GGA-PBEsol gives tetragonal NiCu$_{3}$ [I4/mmm, No. 139] a D(E) averaged from about 0.2 eV below to about 0.2 eV above E$_{F}$ of 0.445 states/eV per atom, a Fermi velocity averaged over the Fermi surface of 5.655 10⁵ m/s, a direction-averaged ω$_{p}$ of 6.193 eV, an unscreened plasma energy in the basal plane of 6.032 eV, a c-axis unscreened plasma energy of 6.504 eV and a product of resistivity and electron mean free path, averaged over directions of 8.102 10⁻¹⁶ Ω m².

PET-OMAD-S (machine-learned potential) predicts that rhombohedral Sc$_{4}$YAl$_{2}$N$_{7}$ [R3m, No. 160] (at 4 GPa) has an atomic volume of 10.6 A^3/atom.

DFT-LDA predicts that a sheet of TaSnS2Se2 has a D(E) averaged from about 0.2 eV below to about 0.2 eV above E$_{F}$ of 0.414 states/eV per atom.

SevenNet-l3i5 (machine-learned potential) predicts that tetragonal sodium orthovanadate (Na$_{3}$VO$_{4}$) [I$\bar{4}$2m, No. 121] (+2.4% biaxial strain in the (001) plane) has a strain-induced change in total energy of 2.331 meV atom⁻¹ and a ⟨σ$_{∥}$⟩ (tension positive) of 0.958 GPa.

PW91 gives orthorhombic RbLaCuO$_{3}$ [Imm2, No. 44] (remark: without LO-TO splitting) a highest Γ-point phonon frequency of 504 1/cm.

SevenNet-l3i5 (machine-learned potential) predicts that orthorhombic SrCaRu$_{2}$O$_{6}$ [Imm2, No. 44] (remark: without LO-TO splitting) has a highest Γ-point phonon frequency of 560 1/cm.

HSE06@PBE predicts that InYAl2N4 [P-42m] (+1.5% biaxial strain in the (110) plane, other dimensions held) has a calculated band gap E$_{g}$ of 2.25 eV.

r2SCAN+rVV10 predicts that trigonal ScGeBi$_{3}$S$_{7}$ [P3m1, No. 156] has a harmonic average of the effective mass of holes over crystal directions of 1.520 m_e.

MACE-MPA-0 (machine-learned potential) gives monoclinic CoNi$_{3}$Si$_{4}$ [Pm, No. 6] a formation energy from the elements of -0.53 eV/atom.

GGA-PBEsol predicts that tetragonal La$_{2}$FeVO$_{6}$ [P4/mmm, No. 123] has a D(E) averaged from about 0.2 eV below to about 0.2 eV above E$_{F}$ of 0.488 states/eV per atom, a spin polarization near E$_{F}$ of 4.49 % and a largest local magnetic moment (spin contribution) of 2.118 Bohr magnetons.

LDA+U gives orthorhombic zinc metatitanate (ZnTiO$_{3}$) [Pna2$_{1}$, No. 33] a calculated band gap E$_{g}$ of 3.28 eV. Experimentally, ZnTiO3 (R-3) has a band gap of 3.1 eV.

HSE gives tetragonal CdZn$_{2}$S$_{2}$Se [I$\bar{4}$m2, No. 119] (-1% uniaxial strain along [100]) a calculated band gap E$_{g}$ of 2.46 eV.

GGA-PBE gives Hf2GeSiS2 [P-4m2] a formation energy from the elements of -1.09 eV/atom.

GGA-PBEsol predicts that MoSi2-type Hf$_{2}$Cu [I4/mmm, No. 139] (+2.4% uniaxial strain along [001], other dimensions held) (remark: without LO-TO splitting) has a highest Γ-point phonon frequency of 154 1/cm.

TPSS predicts that orthorhombic HfZrTi$_{2}$Si$_{4}$ [Pmmm, No. 47] has a D(E) averaged from about 0.2 eV below to about 0.2 eV above E$_{F}$ of 0.516 states/eV per atom.

GGA-PBEsol predicts that cubic Cu$_{2}$PdSn [Fm$\bar{3}$m, No. 225] has a formation energy from the elements of -0.17 eV/atom.